Computed values

Formula  Symmetry  System  Method  Remark  Result
beta-Si$_3$N$_4$  P6$_3$/m  O in an interstitial position (O$_{i}$), ground-state structure at each charge state q  HSE06  a doubtful state; not checked against measurements  relaxation volume in charge state -2 with the Fermi level at the valence band maximum 3.8 Å^3; charge-state -2 relaxation volume, Fermi level pinned to the conduction band edge -0.7 Å^3; change in formation energy per unit tensile biaxial strain in the (001) plane for charge state -2 with the Fermi level at the valence band maximum -133 meV/%; lowest slope of formation energy vs. tensile strain among defect orientations, uniaxial stress along [100], charge -2, Fermi level at the valence band maximum -145 meV/%; upper limit over orientations of the formation energy vs. tensile strain slope, uniaxial stress along [100], charge -2, Fermi energy at the valence band edge 70 meV/%
PtAl$_2$  Fm$\bar{3}$m  Al on the Pt site (AlPt)  r2SCAN  -  ΔV$_{rel}$, 192-site supercell 5.3 Å^3; shortest defect–Al distance 2.65 Å; Bader charge of the Al defect atom -1.88 e
BN  F-43m  C on B's site next to a vacancy of B, in its lowest form at each charge  HSE06  not checked against measurements  relaxation volume in charge state -1 with the Fermi level at the valence band maximum 0.3 Å^3; charge-state -1 relaxation volume, Fermi level pinned to the conduction band edge -0.2 Å^3; biaxial strain coefficient of the defect formation energy ((001) plane, tensile positive), lowest value over all orientations, charge state -1, Fermi energy at the valence-band edge -63 meV/%; (dE_f/dε_∥)_max over orientations, (001) biaxial strain, tension positive, q = -1, E$_F$ = E$_{VBM}$ 12 meV/%; lowest slope of formation energy vs. tensile strain among defect orientations, uniaxial stress along [110], charge -1, Fermi level at the valence band maximum -38 meV/%; upper limit over orientations of the formation energy vs. tensile strain slope, uniaxial stress along [110], charge -1, Fermi energy at the valence band edge 39 meV/%
cassiterite (SnO$_2$)  -  In in an interstitial position (In$_{i}$), in the most stable geometry along its diffusion pathway  PBEsol  a rival form or path lies close; not checked against measurements  relaxation volume in charge state +3 with the Fermi level at the valence band maximum 17.3 Å^3; charge-state +3 relaxation volume, Fermi level pinned to the conduction band edge 43.1 Å^3
4H-SiC  -  vacancy–As defect pair (VC–AsSi), ground-state structure at each charge state q  DD-r2SCAN  not checked against measurements  relaxation volume in charge state +1 with the Fermi level at the valence band maximum 1.4 Å^3; charge-state +1 relaxation volume, Fermi level pinned to the conduction band edge 1.9 Å^3; change in formation energy per unit tensile biaxial strain in the (001) plane for charge state +1 with the Fermi level at the valence band maximum 121 meV/%; strain derivative of the defect formation energy under uniaxial tension along [100], charge state +1, Fermi level at the VBM 48 meV/%
Al2La  Fd-3m  off-center Al on La's site  r2SCAN  -  ΔV$_{rel}$, 192-site supercell -7.4 Å^3; shortest defect–Al distance 2.83 Å; off-centre displacement of the Al defect atom from its site 0.66 Å; Bader charge of the Al defect atom -0.18 e
fcc Rh  -  substitutional P impurity (PRh)  RPBE  the same calculation in PBEsol missed its lab check  V$_{rel}$ -1.9 Å^3; slope of the defect formation energy versus biaxial strain in the (111) plane (tensile positive) 43 meV/%; ∂E$_{form}$/∂ε for [100] uniaxial loading with free lateral relaxation, tensile strain positive 12 meV/%
Ni$_3$Si  Pm$\bar{3}$m  Ni on the Si site (NiSi)  r2SCAN  it's magnetic in only some functionals  ΔV$_{rel}$, 216-site supercell 1.0 Å^3; shortest defect–Ni distance 2.47 Å; Bader charge of the Ni defect atom 0.09 e; Ni defect site moment along the supercell's total magnetic moment 0.97 μ_B
Nb  Im-3m  Te on Nb's site  r2SCAN  -  ΔV$_{rel}$, 216-site supercell 2.7 Å^3; shortest defect–Nb distance 2.93 Å; Bader charge of the Te defect atom -1.10 e
Al  Fm$\bar{3}$m  zirconium on an aluminum site at a coherent twin boundary (CTB) on (111)  r2SCAN (VASP)  -  relaxation volume far from the fault 9.4 Å^3
delta-TiN  -  Hf replacing Ti (HfTi)  r2SCAN  not checked against measurements  V$_{rel}$ 5.1 Å^3; slope of the defect formation energy versus biaxial strain in the (001) plane (tensile positive) -146 meV/%; ∂E$_{form}$/∂ε for [100] uniaxial loading with free lateral relaxation, tensile strain positive -60 meV/%
baddeleyite-type HfO$_2$  -  Fe replacing Hf (FeHf), ground-state structure at each charge state q  r2SCAN  not checked against measurements  relaxation volume in charge state -1 with the Fermi level at the valence band maximum -1.1 Å^3; charge-state -1 relaxation volume, Fermi level pinned to the conduction band edge -2.0 Å^3
V  Im$\bar{3}$m  O in an interstitial position (O$_{i}$), lowest-energy site, O coordinated by 6 V  r2SCAN  run without spin, though r2SCAN would give the crystal moments; rough, from a coarse k-mesh  V$_{rel}$ 5.8 Å^3
zinc-blende SiGe  F$\bar{4}$3m  Cd replacing Si (CdSi), atomically ordered alloy, global-minimum geometry for each charge state q  r2SCAN  not checked against measurements  relaxation volume in charge state -2 with the Fermi level at the valence band maximum 11.6 Å^3; charge-state -2 relaxation volume, Fermi level pinned to the conduction band edge 17.2 Å^3; change in formation energy per unit tensile biaxial strain in the (001) plane for charge state -2 with the Fermi level at the valence band maximum -79 meV/%; strain derivative of the defect formation energy under uniaxial tension along [110], charge state -2, Fermi level at the VBM -38 meV/%
diamond cubic Si  Fd-3m  interstitial B, in the lowest form on its migration path  PBEsol  a rival form or path lies close; the same calculation in r2SCAN missed its lab check  relaxation volume in charge state +1 with the Fermi level at the valence band maximum -4.5 Å^3; charge-state +1 relaxation volume, Fermi level pinned to the conduction band edge -7.5 Å^3
tetragonal HfAl3  I4/mmm  Al-site Cl, the 4d Al site, D022 structure  r2SCAN  -  ΔV$_{rel}$, 256-site supercell 3.2 Å^3; shortest defect–Hf distance 2.87 Å
cubic yttrium oxide  Ia3̄  manganese replacing yttrium, in its lowest form at each charge  HSE06  not checked against measurements  V$_{rel}$ (q = 0) -10.8 Å^3
alpha-quartz SiO2  P3221  Cd on Si's site, in its lowest form at each charge  HSE06  a doubtful state; depends on the cell's size; not checked against measurements  V$_{rel}$ (q = 0) -9.3 Å^3; rate of change of formation energy with (001) in-plane biaxial tensile strain at charge 0 85 meV/%; strain derivative of the defect formation energy for uniaxial stress along [100] (tensile strain positive), charge state 0, minimum over defect orientations -78 meV/%; highest slope of formation energy vs. tensile strain among defect orientations, uniaxial stress along [100], charge 0 197 meV/%
monoclinic ZrO2  P21/c  S on O's site, in its lowest form at each charge  r2SCAN  not checked against measurements  relaxation volume in charge state +2 with the Fermi level at the valence band maximum 6.2 Å^3; charge-state +2 relaxation volume, Fermi level pinned to the conduction band edge 6.4 Å^3; change in formation energy per unit tensile biaxial strain in the (001) plane for charge state +2 with the Fermi level at the valence band maximum -179 meV/%; strain derivative of the defect formation energy under uniaxial tension along [100], charge state +2, Fermi level at the VBM 1 meV/%
beta-Ga$_2$O$_3$  C2/m  vacancy–Li defect pair (VO–LiGa), ground-state structure at each charge state q  DD-r2SCAN  not checked against measurements  V$_{rel}$ (q = 0) 1.4 Å^3; rate of change of formation energy with (001) in-plane biaxial tensile strain at charge 0 -17 meV/%; formation energy change per unit tensile strain under [100] uniaxial stress, defect charge 0 35 meV/%
WSi$_2$  I4/mmm  W monovacancy (VW)  r2SCAN  -  ΔV$_{rel}$, 225-site supercell -3.0 Å^3; shortest vacancy–Si distance 2.54 Å
hcp Ru  P6$_3$/mmc  substitutional In impurity (InRu)  RPBE  the same calculation in PBEsol missed its lab check  V$_{rel}$ 6.4 Å^3; slope of the defect formation energy versus biaxial strain in the (001) plane (tensile positive) -125 meV/%; ∂E$_{form}$/∂ε for [100] uniaxial loading with free lateral relaxation, tensile strain positive -47 meV/%
α-Al2O3  R-3c  interstitial Na, in the lowest form on its migration path  PBEsol  not checked against measurements  relaxation volume in charge state +1 with the Fermi level at the valence band maximum 10.2 Å^3; charge-state +1 relaxation volume, Fermi level pinned to the conduction band edge 18.4 Å^3
cubic BAs  -  B monovacancy (VB), ground-state structure at each charge state q  r2SCAN  not checked against measurements  relaxation volume in charge state -2 with the Fermi level at the valence band maximum -1.6 Å^3; charge-state -2 relaxation volume, Fermi level pinned to the conduction band edge 0.6 Å^3; biaxial strain coefficient of the defect formation energy ((001) plane, tensile positive), lowest value over all orientations, charge state -2, Fermi energy at the valence-band edge 4 meV/%; (dE_f/dε_∥)_max over orientations, (001) biaxial strain, tension positive, q = -2, E$_F$ = E$_{VBM}$ 59 meV/%; lowest slope of formation energy vs. tensile strain among defect orientations, uniaxial stress along [110], charge -2, Fermi level at the valence band maximum 2 meV/%; upper limit over orientations of the formation energy vs. tensile strain slope, uniaxial stress along [110], charge -2, Fermi energy at the valence band edge 29 meV/%
wurtzite GaN  -  Ir in an interstitial position (Ir$_{i}$), ground-state structure at each charge state q  r2SCAN  not checked against measurements  V$_{rel}$ (q = 0) 23.3 Å^3; rate of change of formation energy with (001) in-plane biaxial tensile strain at charge 0 -441 meV/%; strain derivative of the defect formation energy for uniaxial stress along [100] (tensile strain positive), charge state 0, minimum over defect orientations -183 meV/%; highest slope of formation energy vs. tensile strain among defect orientations, uniaxial stress along [100], charge 0 -81 meV/%
HfZrO$_4$  Pc  Si replacing Hf (SiHf), atomically ordered alloy, global-minimum geometry for each charge state q  HSE06  not checked against measurements  relaxation volume in charge state -1 with the Fermi level at the valence band maximum 3.2 Å^3; charge-state -1 relaxation volume, Fermi level pinned to the conduction band edge 1.5 Å^3
anatase TiO2  I41/amd  Fe on Ti's site, in its lowest form at each charge  HSE06  not checked against measurements  relaxation volume in charge state -2 with the Fermi level at the valence band maximum 5.5 Å^3; charge-state -2 relaxation volume, Fermi level pinned to the conduction band edge 5.9 Å^3
W  Im$\bar{3}$m  substitutional Ag impurity (AgW)  r2SCAN  -  ΔV$_{rel}$, 216-site supercell 1.1 Å^3; shortest defect–W distance 2.79 Å; Bader charge of the Ag defect atom -0.50 e
argutite (GeO$_2$)  -  N–F defect pair (NO–FO), ground-state structure at each charge state q  DD-r2SCAN  not checked against measurements  relaxation volume in charge state +1 with the Fermi level at the valence band maximum 3.6 Å^3; charge-state +1 relaxation volume, Fermi level pinned to the conduction band edge 11.9 Å^3
Al$_3$Nb  I4/mmm  W replacing Al (WAl), Al sublattice 4d, Strukturbericht D0_22  r2SCAN  -  ΔV$_{rel}$, 256-site supercell 3.9 Å^3; shortest defect–Al distance 2.74 Å; Bader charge of the W defect atom -2.14 e
Ni  Fm-3m  Re on Ni's site  RPBE  this method missed its lab check  V$_{rel}$ 3.9 Å^3; slope of the defect formation energy versus biaxial strain in the (111) plane (tensile positive) -63 meV/%; ∂E$_{form}$/∂ε for [100] uniaxial loading with free lateral relaxation, tensile strain positive -13 meV/%
InGaZnO$_4$  P2/m  Hf replacing Ga (HfGa), cation-ordered cell, minimum-energy defect configuration for every charge state  DD-r2SCAN  not checked against measurements  relaxation volume in charge state +1 with the Fermi level at the valence band maximum 11.0 Å^3; charge-state +1 relaxation volume, Fermi level pinned to the conduction band edge 14.7 Å^3; change in formation energy per unit tensile biaxial strain in the (001) plane for charge state +1 with the Fermi level at the valence band maximum 31 meV/%; strain derivative of the defect formation energy under uniaxial tension along [100], charge state +1, Fermi level at the VBM 11 meV/%